Crystal; System; Functional; Remark; Result
neutral Cr atom interacting with a neutral Tl atom in vacuum; collision: head-on, energy: CM frame, electronic state: lowest found; scalar-relativistic ωB97M-V; not checked against measurements; "distance of closest approach at 300 eV 0.887 angstrom; distance of closest approach at 1000 eV 0.654 angstrom; distance of closest approach at 3000 eV 0.4706 angstrom"
neutral H atom interacting with a neutral Ne atom in vacuum; collision: head-on, energy: CM frame, electronic state: lowest found; scalar-relativistic PBE0; not checked against measurements; distance of closest approach at 1000 eV 0.0887 angstrom
an isolated pair of neutral Ge and Nb atoms; lowest electronic state found, head-on collision, by centre-of-mass energy; scalar-relativistic r2SCAN; not checked against measurements; "distance of closest approach at 1000 eV 0.616 angstrom; distance of closest approach at 3000 eV 0.4384 angstrom"
neutral Cl atom interacting with a neutral V atom in vacuum; collision: head-on, energy: CM frame, electronic state: lowest found; scalar-relativistic PBE0; not checked against measurements; "distance of closest approach at 1 eV 1.627 angstrom; distance of closest approach at 3 eV 1.561 angstrom; distance of closest approach at 10 eV 1.409 angstrom; distance of closest approach at 30 eV 1.195 angstrom; distance of closest approach at 100 eV 0.921 angstrom; distance of closest approach at 300 eV 0.703 angstrom"
an isolated pair of neutral F and As atoms; lowest electronic state found, head-on collision, by centre-of-mass energy; scalar-relativistic MP2; not checked against measurements; distance of closest approach at 1000 eV 0.4193 angstrom
neutral Rb atom interacting with a neutral Re atom in vacuum; collision: head-on, energy: CM frame, electronic state: lowest found; scalar-relativistic LDA; "not checked against measurements; lacks spin-orbit coupling, which matters here"; "distance of closest approach at 1 eV 2.174 angstrom; distance of closest approach at 3 eV 1.945 angstrom; distance of closest approach at 10 eV 1.697 angstrom; distance of closest approach at 30 eV 1.458 angstrom; distance of closest approach at 100 eV 1.178 angstrom"
an isolated pair of neutral Cu and Xe atoms; lowest electronic state found, head-on collision, by centre-of-mass energy; scalar-relativistic r2SCAN; not checked against measurements; "distance of closest approach at 1 eV 2.094 angstrom; distance of closest approach at 3 eV 1.889 angstrom; distance of closest approach at 10 eV 1.634 angstrom; distance of closest approach at 30 eV 1.381 angstrom; distance of closest approach at 100 eV 1.106 angstrom; distance of closest approach at 300 eV 0.877 angstrom"
neutral Ca atom interacting with a neutral Cu atom in vacuum; collision: head-on, energy: CM frame, electronic state: lowest found; scalar-relativistic Hartree-Fock; not checked against measurements; "distance of closest approach at 3 eV 1.927 angstrom; distance of closest approach at 10 eV 1.528 angstrom; distance of closest approach at 30 eV 1.226 angstrom; distance of closest approach at 100 eV 0.937 angstrom; distance of closest approach at 300 eV 0.708 angstrom; distance of closest approach at 1000 eV 0.512 angstrom"